Simulation summary

At the HSEsol+SOC level, Sc4Ag2NiAl [R-3m, No. 166] shows a volume of 18 Å³ per atom. According to SevenNet-0 (machine-learned potential), Zr6O2N [P-31m, No. 162] (remark: without LO-TO splitting) has a highest zone-center phonon of 421 cm⁻¹. According to PBEsol, UPdGa [P-62m, No. 189] has a density of states within about 0.2 eV of the Fermi level of 1.822 states/eV per atom, a spin polarisation near the Fermi level of 69.32 % and a largest spin moment on one atom of 1.822 μB. According to vdW-DF2, SrPb2Te3 [P-3m1, No. 164] has a hole mass (harmonic mean over directions) of 0.265 m_e, a shear modulus (Hill average) of 20.77 GPa, a Young's modulus (Hill average) of 52.20 GPa, an elastic constant C11 of 61.40 GPa and an elastic constant C12 of 17.73 GPa. According to SevenNet-0 (machine-learned potential), Hf4BC3 [Pm-3m] has a shear modulus (Hill average) of 142.2 GPa, a Young's modulus (Hill average) of 356.1 GPa, an elastic constant C11 of 544.5 GPa, an elastic constant C12 of 87.62 GPa, an elastic constant C44 of 102.5 GPa and a Poisson's ratio (Hill average) of 0.253. According to RPA@r2SCAN, GeZrO3 [Pm-3m, No. 221] has a formation energy of -2.1 eV per atom. At the PET-OMAD-S (machine-learned potential) level, LiIn2Se3I [Cm] shows a bulk modulus of 21 GPa. At the PBEsol level, La3CeCu2O8 [Amm2, No. 38] (at 4 GPa) shows a largest spin moment on one atom of 0.029 μB. At the SCAN level, CrRuIr2 [P4/mmm, No. 123] (remark: doubtful) shows a density of states within about 0.2 eV of the Fermi level of 0.722 states/eV per atom, a mean Fermi velocity of 5.497 10⁵ m/s, a spin polarisation near the Fermi level of 15.41 % and a largest spin moment on one atom of 2.155 μB. At the r2SCAN level, CaK2I4 [C2/m] (remark: without LO-TO splitting) shows a highest zone-center phonon of 181 cm⁻¹. At the PET-OMAD-S (machine-learned potential) level, ordered In0.5Al0.5N [Pmc21, No. 26] shows a shear modulus (Hill average) of 76.30 GPa, a Young's modulus (Hill average) of 197.6 GPa, a Poisson's ratio (Hill average) of 0.295, a Vickers hardness (empirical estimate) of 11.52 GPa, a longitudinal speed of sound in a polycrystal of 6.896 km/s and a transverse speed of sound in a polycrystal of 3.719 km/s. At the PBEsol+DMFT level, HfMoPtS6 [P3m1, No. 156] shows a largest lasting moment of a d shell in the paramagnet of 0.302 μB, a largest instantaneous moment of a d shell of 1.874 μB and a mass enhancement of the quasiparticles of 1.290. According to PBEsol, Ba2GeO4 (barium orthogermanate) [Ama2, No. 40] has an electron effective mass of 0.40 electron masses. At the PBEsol level, Cs2U2O7 (cesium diuranate) [C2/m, No. 12] (+2.25% equibiaxial strain in (001), other strain components zero) (remark: without LO-TO splitting) shows a highest zone-center phonon of 766 cm⁻¹. According to PET-MAD-S 1.6+D3(BJ) (machine-learned potential), anhydrous phase B (Mg14Si5O24) ((001)-plane biaxial strain: +2%) has an energy relative to the unstrained cell of 8.086 meV/atom and a mean in-plane stress, positive in tension of 6.509 GPa. At the PBEsol level, FeNi4PdSb [P4/mmm, No. 123] (same cell size and shape as FePt4PdSb) shows a magnetic moment of 0.0 μB per atom.